DFT results

We ran DFT (PBEsol) on a neutral As-on-Al antisite defect (site 5 of 5) in InAl5As5Sb in Pm, #6 (24-atom cell, chemical potentials of the pure elements) and found that its formation energy is 2.1 eV.
We ran HSE12s on substitutional Sn on the Ga site in Sc2ZnGa in P4/mmm, #123 (1/8 substitution) and found that its density of states within about 0.4 eV of the Fermi level is 0.470 states/eV per atom.
When neutral B in an interstitial position in NbO-type molybdenum mononitride (24-atom host supercell, Mo-rich regime) is calculated with r²SCAN+SOC, the formation energy is -0.2 eV.
When substitutional Bi on the Sn site in Zr5BSn3 in P6_3/mcm, #193 (1/12 substitution) is calculated with HSE06 hybrid DFT (remark: doubtful: it includes the strain energy of another functional's geometry), the substitution energy is 0.2 eV.